First-principles data

(110) lithium metasilicate surface (Cmc2₁), film thickness 14.0 Å | WC | theoretical bandgap energy: 4.39 eV
NbSeI (F-43m), (001) surface, 10.7 Å film | HSE03+SOC | theoretical bandgap energy: 0.89 eV
(100) Zr₃FeCu surface (C2/m), film thickness 15.7 Å | r2SCAN+rVV10 | theoretical bandgap energy: 0.00 eV
(11-20) HfNbWC₃ surface (P3m1), film thickness 4.7 Å | vdW-DF2 | theoretical bandgap energy: 0.00 eV
WAl₃ (I4/mmm) | vdW-DF3-opt1 | theoretical bandgap energy: 0.00 eV
(100) SrSnS₂F surface (P4/nmm), film thickness 5.8 Å | DFT (PBEsol) | theoretical bandgap energy: 0.00 eV
(001) Y₂PtSi surface (P2₁/m), film thickness 7.3 Å | HSEsol+SOC | theoretical bandgap energy: 0.00 eV
NaCuZrTe3 (Pnma), (001) surface, 10.8 Å film | HISS | theoretical bandgap energy: 1.17 eV
Sr₃In₂As₄ (C2/m) | GW (G0W0@r2SCAN) | theoretical bandgap energy: 0.81 eV
(110) KTlSe₃ surface (Cmc2₁), film thickness 18.0 Å | DFT (PBEsol) | theoretical bandgap energy: 0.48 eV
(010) BaPd₂Al₅ surface (Immm), film thickness 11.0 Å | DFT (r2SCAN) | theoretical bandgap energy: 0.00 eV
MgCu2In (Fm-3m), (110) surface, 4.4 Å film | hybrid DFT (HSE06) | theoretical bandgap energy: 0.00 eV